| formula | space group | system | method | remark | surface energy per unit area [J/m²] | experimental value |
|---|---|---|---|---|---|---|
| AgS | C2/c | (010) surface, 6.4 Å thick layer | DFT (PBEsol) | - | 0.83 | - |
| LaNi2Si | R-3m | (11-20) surface, 8.0 Å film | DFT (PBEsol) | - | 1.62 | - |
| InN2Sc | I4_1/amd | (001) surface, 6.8 Å thick layer | DFT (PBEsol) | - | 1.11 | - |
| IrO4W | P2_1/c | (001) surface, 5.2 Å thick layer | DFT (PBE) | - | 0.52 | - |
| AuPdSn8 | C222 | (010) surface, 17.6 Å thick layer | DFT (PBE) | - | 0.35 | - |
| strontium subnitride | R-3m | (11-20) surface, 5.7 Å thick layer | DFT (PBE) | doubtful: it includes the strain energy of another functional's geometry | 0.64 | - |
| wurtzite cadmium selenide | - | (10-10) surface, 14.9 Å thick layer | PBE+D3(BJ) | doubtful: it includes the strain energy of another functional's geometry | 0.46 | - |
| NbSn2 | Fddd | (010) surface, 9.9 Å thick layer | r²SCAN+rVV10 | doubtful: it includes the strain energy of another functional's geometry | 1.37 | - |
| Mg2O3Zn | Immm | (010) surface, 8.6 Å thick layer | DFT (r2SCAN) | - | 1.01 | - |
| CoFe3 | Pmma | (100) surface, 7.9 Å thick layer | PET-OMat-S (machine-learned potential) | - | 2.46 | - |
| L10 NiPt | - | (110) surface, 3.8 Å thick layer | DFT (LDA) | doubtful: it includes the strain energy of another functional's geometry | 2.66 | - |
| potassium metaantimonate | R-3 | (10-11) surface, 13.6 Å thick layer | DFT (r2SCAN) | - | 0.73 | - |
| B2 RuZr | Pm-3m | (110) surface, 13.7 Å thick layer | DFT (PBEsol) | - | 2.32 | - |
| wurtzite indium arsenide | P6_3mc | (11-20) surface, 4.4 Å thick layer | DFT (LDA) | doubtful: it includes the strain energy of another functional's geometry | 0.51 | InAs (F-43m): surface energy = 0.43 J/m² (single crystal, (110) face, indentation) |
| L11 CuNi | - | (10-10) surface, 3.5 Å thick layer | SevenNet-0 (machine-learned potential) | - | 1.82 | - |
| HfS3Sn | Pnma | (010) surface, 3.7 Å thick layer | PET-MAD-S 1.6 (machine-learned potential) | - | 0.40 | - |